compound  space group  case  experiment  method  remark  result
L12 yttrium trialuminide  -  calcium incorporated on the yttrium sublattice (Ca_Y), x_Ca = 25%  -  DFT-PBEsol  -  density of states within about 0.4 eV of the Fermi level 0.316 states/eV per atom
VNbN2  P3m1, trigonal  (11-20) surface plane, 9.3-Å-thick slab  -  WC  doubtful: it includes the strain energy of another functional's geometry  surface energy 1.75 J/m2
KHgSb  P63/mmc  neutral K vacancy, 24-atom cell  -  DFT-PBEsol  -  mean outward shift of the defect site's first shell of neighbours -0.028 Å; largest shift of a host atom 0.088 Å
Ni2Pd  P-3m1, trigonal  -  -  DFT-PBEsol  -  lattice constant a 2.596 Å; lattice constant c 6.163 Å
tetradymite-type Sb2SeTe2  R-3m, rhombohedral  -  -  PET-MAD-S 1.6+D3(BJ) (machine-learned potential)  -  formation energy -0.22 eV/atom
SnNaSb  P63mc, hexagonal  (10-10) surface plane, 7.5-Å-thick slab  -  DFT-PBE  doubtful: it includes the strain energy of another functional's geometry  surface energy 0.48 J/m2
ZrTi2N3  Immm  (001) surface, 13.9 Å film  -  DFT (LDA)  -  work function 3.71 eV
FeKSe2  C2/c, monoclinic  neutral missing potassium atom (v_K), 32-atom host supercell  -  DFT-PBEsol  doubtful  net spin moment of the cell 0.097 μB; largest spin moment on one atom 2.554 μB
zirconium(IV) silicate (ZrSiO4)  Imm2, orthorhombic  neutral missing silicon atom (v_Si), 36-atom cell, chemical potentials of the pure elements  -  RPBE  doubtful: it includes the strain energy of another functional's geometry  formation energy 12.64 eV
dhcp elemental potassium  -  (10-10) surface plane, 12.2-Å-thick slab  K (bcc, Im-3m): mean surface energy = 0.149 J/m²  DFT-PBE  -  surface energy 0.11 J/m2
Mo2WTa  Cmm2, orthorhombic  (010) surface plane, 11.4-Å-thick slab  -  PW91  -  work function 4.65 eV
PtCoO2  R-3m  (11-20) surface, 7.0 Å film  -  DFT-PBEsol  -  surface energy 1.85 J/m2
Mn3Ge  Pm-3m, cubic  (111) surface plane, 8.3-Å-thick slab  -  WC  -  density of states within about 0.2 eV of the Fermi level 1.317 states/eV per atom; spin polarisation near the Fermi level 14.03 %; largest spin moment on one atom 2.035 μB
AlIn2P2Sb  Imm2, orthorhombic  -  -  DFT-PBEsol  -  lowest optical phonon at the zone centre (negative if imaginary) 48.85 cm⁻¹
Mo2SSe3  P21/m  sheet, 1 layer  -  GLLB-SC  -  mean electron effective mass 0.58 m_e
ordered Cd0.5Hg0.5Se0.25Te0.75  R3m, rhombohedral  (11-20) surface plane, 4.6-Å-thick slab  -  PBE+D3(BJ)  -  ionization energy 5.26 eV
Si3CGe2  P3m1, trigonal  -  -  SCAN  -  density of states within about 0.4 eV of the Fermi level 0.112 states/eV per atom
SnSrP  P4/nmm, tetragonal  (100) surface plane, 6.5-Å-thick slab  -  PET-MAD-S 1.6 (machine-learned potential)  -  surface energy 0.77 J/m2
NiBaS2  P4/nmm, tetragonal  (001) surface plane, 8.8-Å-thick slab  -  DFT-PBEsol  -  mean distance to the nearest neighbour 2.488 Å; distance between the film's outermost nuclei 6.069 Å; shortest distance between two atoms 2.269 Å
ordered Cd0.5Zn0.5S  R3m, rhombohedral  (11-20) surface plane, 5.9-Å-thick slab  -  PET-OMAD-S (machine-learned potential)  -  surface energy 0.41 J/m2
ReTaS2Te2  Imm2, orthorhombic  -  -  MACE-MPA-0 (machine-learned potential)  -  shear modulus (Hill average) 24.29 GPa; Young's modulus (Hill average) 64.81 GPa; Poisson's ratio (Hill average) 0.334; longitudinal speed of sound in a polycrystal 3.454 km/s; transverse speed of sound in a polycrystal 1.725 km/s; elastic Debye temperature 201.8 K
ScGaN2  Pmmn  (010) surface, 9.0 Å film  -  DFT-HSE06  -  electron affinity 1.93 eV
WC-type tantalum(IV) carbide  -  (11-20) surface plane, 6.0-Å-thick slab  TaC (Fm-3m): work function = 3.8 eV  DFT-PBEsol  -  work function 4.01 eV
ordered K0.5Na1.5Te  P-4m2, tetragonal  -  -  DFT-PBE  -  bulk modulus 17 GPa
Ru2Pt  Immm  (001) surface, 8.3 Å film  -  DFT (LDA)  -  work function 4.31 eV
InNi2Sb  Pmn21, orthorhombic  (100) surface plane, 7.6-Å-thick slab  -  DFT-PBE  -  density of states within about 0.2 eV of the Fermi level 0.543 states/eV per atom
Co2Mn  P-3m1, trigonal  (0001) surface plane, 17.6-Å-thick slab  -  DFT-r2SCAN  doubtful: it includes the strain energy of another functional's geometry  surface energy 2.40 J/m2
WGe2  I4/mmm  (001) surface, 12.3 Å film  -  DFT-PBE  -  density of states within about 0.2 eV of the Fermi level 0.703 states/eV per atom
ordered Ge0.5Si0.5O2  C2221, orthorhombic  (110) surface plane, 10.0-Å-thick slab  -  DFT-PBE  -  calculated band gap 3.79 eV
ordered Ga0.6Al0.4P0.4As0.6  Imm2, orthorhombic  iron incorporated on the gallium sublattice (Fe_Ga) (site 2 of 2), x_Fe = 16.7%  -  DFT-PBE  -  lattice constant a 3.951 Å; lattice constant b 19.93 Å; lattice constant c 5.656 Å; mean distance from the doped site to its 4 nearest neighbours 2.360 Å; change in volume per atom -0.966 %
zinc gallium sulfide (ZnGa2S4)  R-3m, rhombohedral  atomically thin sheet, 1-layer  -  r2SCAN+D3(BJ)  -  mean electron effective mass 0.21 m_e
hexagonal InGaO3  P63/mmc  neutral In-on-Ga antisite, 30-atom cell, from the pure elements  -  DFT-PBEsol  -  formation energy 1.20 eV